Calculated properties

DFT-LDA predicts that the point defect Hg_Zn in sodium zinc arsenate (I-4, tetragonal) (site fraction 1/5) has a computed maximum gap around the Fermi energy of 2.531 eV and a computed HOMO-LUMO gap of 2.531 eV. HISS predicts that the (100) Fe4Co3Pd surface (I4/mmm, tetragonal) (film 9.6 angstroms in thickness) has a computed bandgap energy of 0.00 eV. DFT (r2SCAN) predicts that Cr3Pd (Pm-3n, cubic) has an electronic DOS in a window of about ±0.4 eV centered on the Fermi energy of 1.302 states/eV per atom, a modulus of rigidity (Hill average) of 57.22 GPa, a modulus of elasticity (Hill average) of 159.8 GPa, a C11 of 407.0 GPa, a C12 of 181.6 GPa and a C44 of 35.02 GPa. DFT (r2SCAN) predicts that the neutral point defect V_Sr (site 1 of 2) in Sr2NiGe (R3m, rhombohedral) (28-atom host supercell) has an electronic DOS in a window of about ±0.4 eV centered on the Fermi energy of 0.831 states/eV per atom. SCAN+rVV10 predicts that the point defect Pb_Sn in ZnSnAsSb (Cc, monoclinic) (site fraction 1/8) has a computed HOMO-LUMO gap of 0.158 eV. r2SCAN+SOC gives the (101) ordered IrIn0.2Ga0.8 surface (P4/mmm, tetragonal) (film 11.8 angstroms in thickness) (remark: doubtful: it includes the strain energy of another functional's geometry) a γ_surf of 2.08 J m⁻². MACE-MPA-0 (machine-learned potential) gives the (100) YBiSe surface (P4/nmm, tetragonal) (film 6.3 angstroms in thickness) a γ_surf of 0.57 J m⁻². DFT (PBEsol) predicts that D019 WIr3 (P63/mmc) has an electronic DOS in a window of about ±0.4 eV centered on the Fermi energy of 0.567 states/eV per atom. PBEsol+SOC predicts that Co2PtPdSi2 (P4mm, tetragonal) has an electronic DOS in a window of about ±0.4 eV centered on the Fermi energy of 0.837 states/eV per atom. HSE06+D3(BJ) gives a 2D form of Zr3TiSe2Te6 (P2/m, monoclinic) (2 layers thick) a computed bandgap energy of 0.00 eV. DFT (r2SCAN) predicts that the (100) surface of YInO3 (Pnma) (5.8 Å film) has a γ_surf of 1.39 J m⁻². DSH predicts that Ge substituting for In (next to 1 As and 3 P) in In2Ga4PAs5 (P3m1) (1 in 8) has a computed maximum gap around the Fermi energy of 0.324 eV and a computed HOMO-LUMO gap of 0.000 eV. DFT-LDA predicts that Ta2Ni3Rh (Amm2) (remark: doubtful: it includes the strain energy of another functional's geometry) has a formation energy per atom of -0.37 eV atom⁻¹. GAM predicts that the (110) surface of Sc3GaO (Cmcm) (9.5 Å film) (remark: doubtful: it includes the strain energy of another functional's geometry) has a γ_surf of 1.62 J m⁻². hybrid DFT (HSE06) predicts that In2ZrF6 (C2/m, monoclinic) has a formation energy per atom of -2.96 eV atom⁻¹. r2SCAN+rVV10 predicts that a 2D form of CrGe2F6 (P-1, triclinic) (1L) (remark: doubtful) has a me* of 4.89 m_0.